Calculated properties

AlN(10-10), with one F on each top Al and one H on each top N, surface F atom (bonded to Al, and to Hf of the adsorbate; accepting an H bond from N; level with the adsorbate-free surface's top heavy atom; one of 2 alike) beside intact adsorbed Hf(NMe2)4, coverage 1.08 per nm² | r2SCAN ΔSCF on r2SCAN+rVV10 geometries (remark: its lab check passed, but had no case like this) | BE(F 1s) relative to E_vac of the surface prior to adsorption (single-line experimental calibration) 691.91 eV
gaseous PtCl2(tmeda), name: dichloro(tetramethylethylenediamine)platinum | ωB97X-D3(BJ) | ZPE 6.338 eV
α-cristobalite SiO₂(101) with a single-silanol density of 4.9 × 10^14 cm⁻², etch step (*O)3Si(OH) + HF(g) + NH3(g) → (*O)3SiF + H2O(g) + NH3(g) (HF replacing OH, with NH3 as the proton's relay), 1.63 nm² cell | transition-state theory on HSE06-D3(BJ)//r2SCAN+rVV10 (remark: r2SCAN+rVV10 missed its lab check on barriers; a higher saddle may lie on the way; other bonds change too; the products lie above the transition state; the saddle covers only a later part of the step) | lg(k/s⁻¹) at 25 °C, reactant already adsorbed -6.0 | lg(k/s⁻¹) at 250 °C, reactant already adsorbed 2.6 | lg(k/s⁻¹) at 600 °C, reactant already adsorbed 7.2
saddle point for N migration into the Sc-terminated (010) surface of ScSi, axes c < a < b, 1.7 N atoms/nm², between its most stable site up to 2.15 Å deep and that 2.15 to 4.3 Å deep | rev-vdW-DF2 | largest shift in a host atom's position 0.34 Å | host-lattice strain energy 0.47 eV
InMe3 adsorbed on bare monoclinic WO3(001), coverage 0.92 per nm², intact | RPBE-D3//r2SCAN+rVV10 (remark: not checked against measurements; partly dissociated, with a bond stretched by over 18%; at best metastable, as a reacted form is lower in r2SCAN+rVV10) | adsorption energy (negative if bound) -0.42 eV
bare monoclinic ZrO2(-111), Hf atom (bonded to 4 I, and to 2 O of the surface) of intact adsorbed HfI4, coverage 0.75 per nm² | PBEsol ΔSCF on r2SCAN+rVV10 geometries (remark: its lab check passed, but had no case like this; its calibration, in a metal, may not carry over; less sure for a transition metal in a compound) | BE(Hf 4f7/2) relative to E_vac of the surface prior to adsorption (single-line experimental calibration) 21.32 eV
Ru(Me-amd)2(CO)2 adsorbed on Ru(0001), Me-amd: N,N'-dimethylacetamidinate | optB88-vdW//rev-vdW-DF2 (remark: the same calculation in rev-vdW-DF2 missed its lab check) | adsorption energy E_ads (negative = bound) -4.61 eV | formation energy w.r.t. Ru(s) + CH₄(g) + NH₃(g) + H₂O(g) + H₂(g) 8.07 eV
beta-Ga₂O₃, Li_Ga–V_O complex, charge +2, spin 1, on the Ga site with 4 O at a mean 1.84 Å and the O site with 3 Ga at a mean 1.91 Å, about Cs symmetry, nucleus: Ga with 4 O at 1.83 to 1.89 Å, 1.89 Å from the atom with the most spin, mean of 2 alike | r2SCAN on HSE06 geometries | ⁶⁹Ga quadrupole coupling constant 22.3 MHz | atomic spin population (Voronoi partitioning) -0.007 electrons
adsorbate-free β-Si₃N₄(101̄0), C atom (in C6H6N; bonded to H and 2 C; one of 4 alike) of reacted aniline (split into C6H6N (on Si) and H (on N)), coverage 0.76 per nm² | r2SCAN ΔSCF on r2SCAN+rVV10 geometries (remark: not checked against measurements; other products may be lower; less sure, as electrons probably drifted into a level that the hole pulls down) | core-level C 1s binding-energy shift (relative to C bonded to H and 2 C in gaseous aniline, a weighted mean over 5 such atoms) 1.07 eV | final-state (screening) part of the C 1s shift (relative to C bonded to H and 2 C in gaseous aniline, a weighted mean over 5 such atoms) -1.19 eV
individual Ta adatom on Pt(111) at +3% (tensile) in-plane biaxial strain | transition-state theory on r2SCAN+rVV10 with PBEsol's prefactor (remark: not checked against measurements; the slab's magnetism may be an artefact) | jump rate per path along the easiest diffusion direction at 25 °C 130000 s⁻¹ | jump rate per path along the easiest diffusion direction at 100 °C 4.1e+06 s⁻¹ | jump rate per path along the easiest diffusion direction at 250 °C 2e+08 s⁻¹ | jump rate per path along the easiest diffusion direction at 400 °C 1.8e+09 s⁻¹
Ti–N bond scission in Ti(OH)₃-NHTi(OH)₃ (oxidized Ti nitride surface cluster) by aqueous H₂O₂ with retention of the O–O bond, 3 further explicit waters, etchant at 1 mol/L, a path on which the metal first binds the new group | ωB97M-V/SMD//B3LYP-D4 (remark: this method missed its lab check; the change with temperature is unreliable; the metal has fewer neighbors than in many solids, so may react far more easily than its film; the metal may hold too few waters; ωB97M-V's barriers on metals are below measured ones; forms with a further bridge, which can be much lower, were left out) | activation free energy at 80 °C (largest rise from the reactants or any earlier minimum) 31.3 kJ mol⁻¹ | log10(k_Eyring/s⁻¹) per bond at 80 °C with 1 mol/L etchant 8.2
diamond cubic Si, Bi_Si–Te_Si complex, charge 0, spin 1/2, about C3v symmetry, nucleus: Si with 3 Si at 2.33 to 2.34 Å and 1 Te at 2.58 Å, with the most spin, mean of 3 alike | r2SCAN on HSE06 geometries (remark: probably depends on the cell's size; the isotropic part lacks core polarization) | isotropic ²⁹Si hyperfine parameter A_iso -18.4 MHz | axial component b of the ²⁹Si hyperfine tensor (A∥ = a + 2b) -10.4 MHz
amorphous In-Ga oxide (In:Ga = 2:1), O atom (bonded to 2 In and 1 Ga; to 3 In and 1 Ga without the defect; 3.56 Å from the defect) at interstitial H (charge -1; as a hydroxyl; nearest metals Ga at 2.4 Å, In at 2.5 Å, In at 2.6 Å, In at 2.6 Å and In at 2.9 Å) | r²SCAN (remark: such values missed their lab check; a learned potential made the glass; it may ionize in a larger cell; metals trap two of the electrons, and in HSE06 such forms are almost never as stable as charge +1) | oxygen-17 quadrupolar coupling C_Q 4.28 MHz | electric field gradient asymmetry parameter 0.62
antiferrodistortive TiSrO₃, point defect V_Ti, net spin 1 μB at charge -1 and 0 μB at charge -2, in a metastable form at charge -2 | HSE (remark: one charge is never the lowest (negative U); depends on the cell's size; may include a distortion of the host itself) | (-2/-1) CTL above the VBM 1.79 eV | (-2/-1) CTL below the CBM 1.56 eV
adsorbed W monomer on a pseudomorphic Pd double layer on Mo(110) | r2SCAN+rVV10 (remark: a lower site may have been missed; the adatom is metastable, as it's lower once it enters or rearranges the surface; the adatom is partly embedded, or the surface buckles under it; the added element's arrangement is assumed) | closest Pd separation at the energetically most favourable adsorption site 2.33 Å | zad − z_top(clean) at the lowest-energy site 1.17 Å | Bader charge in the ground-state adsorption site 0.98 e | magnitude of the Hirshfeld atomic spin population N↑ − N↓ of the adatom at the minimum-energy site 0.95 μ_B
the aqueous cleavage of the B-O bond of BF2-OSi(OH)3 (a cluster model of borosilicate glass) by OH⁻ with N(CH3)4⁺, 3 further explicit waters, etchant at 1 mol/L, its parts already together, associative path | ωB97M-V/SMD//B3LYP-D4 (remark: this method missed its lab check) | activation free energy at 25 °C (largest rise from the reactants or any earlier minimum) 101.9 kJ mol⁻¹ | log₁₀(k_TST/s⁻¹) per bond (25 °C, [preassociated etchant] = 1 M) -5.1